Crystal  Symmetry  Functional  Result
NiCuCa2N2  Pmmm  r2SCAN  C11 333 GPa; C12 48.6 GPa; C13 48.1 GPa; C22 252 GPa; C23 56.2 GPa; C33 145 GPa
C6H4BrNO  P2_1/c  r2SCAN+rVV10  hole eff. mass (b direction) 6.2 m_0
Al12GaZn3  P4/mmm  r2SCAN  Zn–Al nearest-neighbor distance 2.79 angstrom; Al–Al nearest-neighbor distance 2.80 angstrom; Ga–Al nearest-neighbor distance 2.81 angstrom
protactinium(IV) chloride  I4_1/amd  r2SCAN+rVV10  largest magnetic moment from the spin density integrated over an atomic sphere 0.92 μB
Ga2ZnY2  C2/m  r2SCAN  C44 70.5 GPa; C55 51.5 GPa; C66 60.2 GPa; C15 1.8 GPa; C25 5.1 GPa; C35 2.4 GPa
MgLa3N  Pmmm  r2SCAN+rVV10  mean atoms-in-molecules (AIM) charge on La 0.88 e; mean atoms-in-molecules (AIM) charge on Mg -0.83 e; mean atoms-in-molecules (AIM) charge on N -1.82 e
BaGe7P12  R-3  r2SCAN  P 3p orbital occupancy per atom 3.6; mean energy of the filled phosphorus 3p states measured from the valence band edge -3.47 eV
MnZnF4  C2/c  r2SCAN+U  largest magnetic moment from the spin density integrated over an atomic sphere 4.26 μB; splitting between spin-up and spin-down bands averaged over the top 1 eV of filled states 0.076 eV; average spin splitting in the lowest 1 eV of unoccupied states 0.019 eV; energy of the most stable non-altermagnetic spin configuration with respect to the most stable altermagnetic one -0.1 meV per magnetic atom